DFT results

CH3C(C)CHC(CH)CH3 on the (0001) surface of ruthenium
functional: optB88-vdW//rev-vdW-DF2
remark: the same calculation in rev-vdW-DF2 missed its lab check
formation energy relative to CH4(g) and H2(g): 4.62 eV

alpha-quartz SiO2 (space group P3221, trigonal), C atom occupying a Si lattice site adjacent to a P atom occupying a Si lattice site, in the q = +1 charge state
functional: DFT-r2SCAN
remark: such values missed their lab check
defect-induced change in the 1s binding energy of one oxygen atom 3.1 Å from the center of the defect (initial-state model, relative to the perfect crystal): 1.43 eV
defect-induced change in the 2p binding energy of one silicon atom 3.2 Å from the center of the defect (initial-state model, relative to the perfect crystal): 1.42 eV
defect-induced change in the 2p binding energy of one silicon atom 3.5 Å from the center of the defect (initial-state model, relative to the perfect crystal): 1.51 eV
defect-induced change in the 2p binding energy of one silicon atom 3.6 Å from the center of the defect (initial-state model, relative to the perfect crystal): 0.95 eV
defect-induced change in the 2p binding energy of one silicon atom 3.9 Å from the center of the defect (initial-state model, relative to the perfect crystal): 1.47 eV
defect-induced change in the 2p binding energy of one silicon atom 4.0 Å from the center of the defect (initial-state model, relative to the perfect crystal): 0.96 eV

SrZnSi (space group P63/mmc), r2SCAN structure
functional: r²SCAN + Boltzmann transport with a constant mean free path
remark: this method missed its lab check; the mean Hall coefficient's sign depends on the scattering that is assumed; may not be converged; the bands' parts of the mean Hall coefficient nearly cancel, so unequal scattering could change even its sign; so anisotropic that a polycrystal's value can lie far from the mean
295 K ordinary Hall coeff. (low field, B along a, − for electrons, + for holes): -21.8 ×10⁻¹⁰ m³/C
ordinary weak-field Hall coefficient at 295 K with the field along the c axis (negative for electron-like carriers): 3.74 ×10⁻¹⁰ m³/C
ordinary RH at 295 K (low-field limit, directional average, negative if electron-like): -13.3 ×10⁻¹⁰ m³/C

c-Si, S at a substitutional site adjacent to O at an interstitial site, charge +1, spin 1/2, about C1 symmetry, nucleus: Si with 4 Si at 2.35 to 2.36 Å, 3.66 Å from the atom with the most spin
functional: DFT-HSE06
remark: the isotropic part lacks core polarization
weakest principal silicon-29 hyperfine coupling: -28.0 MHz
²⁹Si hyperfine parameter A2 (principal values ordered by magnitude): -29.9 MHz
²⁹Si A-tensor eigenvalue of greatest magnitude: -36.0 MHz